Simulation summary

[r2SCAN+rVV10] Fr3KPt2BiSb3 (space group Pm): ρ = 7.20 g/cm^3, energy relative to competing phases = 14 meV atom⁻¹
[HSE06 hybrid DFT] Mn2CrS3 (space group C2/c, monoclinic): heat of formation = -1.09 eV/atom
[r2SCAN+rVV10] BiCuInSe4 (space group R-3m, rhombohedral): ρ = 6.68 g/cm^3, energy relative to competing phases = 32 meV atom⁻¹, crystal binding energy relative to isolated atoms = 3.31 eV/atom, total DOS at the Fermi energy = 0.22 per eV per atom
[r2SCAN meta-GGA] Ag2RhHfO5 (space group P21, monoclinic): heat of formation = -1.57 eV/atom
[r2SCAN meta-GGA] Mg2ZnP2(11-20) (space group P3m1, trigonal): specific surface energy = 0.88 J/m2
[PET-MAD, harmonic, on a structure that the potential relaxed and DFT didn't] Lu2Zn2O5 (space group Pnnm, orthorhombic): frequency of the softest zone-centre optic mode with a machine-learning interatomic potential (negative when imaginary) = 57 cm^-1, highest zone-centre mode wavenumber from an ML force field neglecting LO/TO splitting = 629 cm^-1, MLIP-predicted frequency of the softest cell-doubling mode (negative for an unstable mode) = 34 cm^-1, most negative phonon frequency (MLIP, 0 if no imaginary modes) = 0 cm^-1, highest phonon frequency from a machine-learned interatomic potential = 643 cm^-1, average vibrational frequency calculated with a machine-learned force field = 290 cm^-1
[r2SCAN meta-GGA] Sr2FeTi2N5 (space group Immm): ρ = 4.99 g/cm^3, energy relative to competing phases = 34 meV atom⁻¹, crystal binding energy relative to isolated atoms = 5.44 eV/atom
[r2SCAN meta-GGA] Ni3Pd4 (space group I4/mmm, tetragonal): maximum magnetic moment on an individual atom = 1.03 μ_B, spontaneous magnetization = 0.51 T, absolute spin polarisation at the Fermi level = 76 %, energy advantage of parallel spin alignment over the best alternative arrangement = 8 meV per magnetic atom